First-principles data

- HfZrO4 (I-4m2), at 10 GPa: PET-OMat-S (machine-learned potential) volume per atom 13.6 A^3/atom
- CoCN2 (P63/mmc), -3% biaxial strain in the (0001) plane: hybrid DFT (HSE06) lowest zone-centre optic mode frequency (negative when imaginary) 84.00 cm^-1
- Zn3BeTe4 (P-43m, cubic), biaxially strained by +1.5% in the (111) plane, cell otherwise fixed: hybrid DFT (HSE06) theoretical energy gap 2.50 eV
- GaPtZr (P6_3/mmc, hexagonal): SOGGA density of states N(E) averaged over approximately E_F ± 0.2 eV 0.536 states/eV per atom